formula & space group & case & method & remark & result \\
\hline
GaMoRh$_{6}$ & P4/mmm & - & SevenNet-0 (machine-learned potential) & - & VRH shear modulus G 53.52 GPa; VRH-averaged elastic modulus E 149.6 GPa; C$_{11}$ 335.3 GPa; C$_{12}$ 175.1 GPa; C$_{13}$ 220.5 GPa; C$_{33}$ 280.1 GPa \\
Fe3CoSi4 & R3 & - & DFT-r2SCAN & doubtful & VRH shear modulus G 123.8 GPa; VRH-averaged elastic modulus E 313.3 GPa; C$_{11}$ 387.1 GPa; C$_{12}$ 152.2 GPa; C$_{13}$ 125.6 GPa; C$_{33}$ 415.5 GPa \\
Rh2ZnNiBi8 & I4/mmm & - & PET-OMat-S (machine-learned potential) & - & VRH shear modulus G 15.49 GPa; VRH-averaged elastic modulus E 42.97 GPa; C$_{11}$ 106.0 GPa; C$_{12}$ 44.21 GPa; C$_{13}$ 41.60 GPa; C$_{33}$ 102.8 GPa \\
F$_{6}$NO$_{2}$Ta & C2/m & - & SevenNet-l3i5+D3(BJ) (machine-learned potential) & doubtful: it relaxed to a cell whose proportions differ from the given one's by over 8% & VRH shear modulus G 4.69 GPa; VRH-averaged elastic modulus E 10.92 GPa; Poisson's ratio (Hill) 0.163 \\
Hg$_{6}$S$_{7}$Se$_{2}$TeZn$_{4}$ & Pm & - & Stillinger-Weber (force field) & - & VRH shear modulus G 23.65 GPa; VRH-averaged elastic modulus E 63.93 GPa; Poisson's ratio (Hill) 0.351; aggregate compressional wave velocity V$_{P}$ 3.897 km s⁻¹; transverse sound velocity v$_{t}$ of the polycrystalline aggregate 1.865 km s⁻¹; Θ$_{D}$ (elastic) 216.1 K \\
LaYSi2O7 & C2/m & C2 order with 67% unlike pairs & SevenNet-l3i5 (machine-learned potential) & - & VRH shear modulus G 38.45 GPa; VRH-averaged elastic modulus E 104.2 GPa; maximum zone-centre phonon frequency ω$_{max}$ of the modelled cell 1005 1/cm; configurational energy relative to the ordered C2 structure containing 100% unlike pairs 1.617 meV atom⁻¹; Poisson's ratio (Hill) 0.355; aggregate compressional wave velocity V$_{P}$ 6.366 km s⁻¹ \\
SrRhIrGe2 & I-4m2 & - & PET-MAD-S 1.6 (machine-learned potential) & - & VRH shear modulus G 61.89 GPa; VRH-averaged elastic modulus E 149.7 GPa; C$_{11}$ 195.0 GPa; C$_{12}$ 65.82 GPa; C$_{13}$ 49.54 GPa; C$_{33}$ 99.48 GPa \\
Cl$_{4}$Rb$_{2}$S & I4/mmm & - & MACE-MPA-0+D3(BJ) (machine-learned potential) & - & VRH shear modulus G 8.68 GPa; VRH-averaged elastic modulus E 21.79 GPa; C$_{11}$ 34.18 GPa; C$_{12}$ 7.33 GPa; C$_{13}$ 8.17 GPa; C$_{33}$ 20.72 GPa \\
ScInO3 & R-3 & - & MACE-MPA-0 (machine-learned potential) & - & VRH shear modulus G 57.47 GPa; VRH-averaged elastic modulus E 148.8 GPa; C$_{11}$ 250.7 GPa; C$_{12}$ 105.5 GPa; C$_{13}$ 65.32 GPa; C$_{33}$ 157.0 GPa \\
HfZrAg & I4mm & - & PET-MAD-S 1.6 (machine-learned potential) & - & VRH shear modulus G 46.55 GPa; VRH-averaged elastic modulus E 120.9 GPa; total-energy difference E − E_P4/nmm -5.16 meV atom⁻¹; Poisson's ratio (Hill) 0.299; aggregate compressional wave velocity V$_{P}$ 4.028 km s⁻¹; transverse sound velocity v$_{t}$ of the polycrystalline aggregate 2.158 km s⁻¹ \\
Cs2TeO2F4 & I4/mmm & - & DFT-r2SCAN & - & VRH shear modulus G 5.68 GPa; VRH-averaged elastic modulus E 15.37 GPa; Poisson's ratio (Hill) 0.353; aggregate compressional wave velocity V$_{P}$ 2.415 km s⁻¹; transverse sound velocity v$_{t}$ of the polycrystalline aggregate 1.151 km s⁻¹ \\
Al$_{3}$As$_{4}$Ga$_{2}$P & Imm2 & - & GFN1-xTB (tight binding) & - & VRH shear modulus G 30.67 GPa; VRH-averaged elastic modulus E 79.34 GPa; Poisson's ratio (Hill) 0.293; Vickers hardness (empirical model) 4.631 GPa; aggregate compressional wave velocity V$_{P}$ 5.061 km s⁻¹; transverse sound velocity v$_{t}$ of the polycrystalline aggregate 2.737 km s⁻¹ \\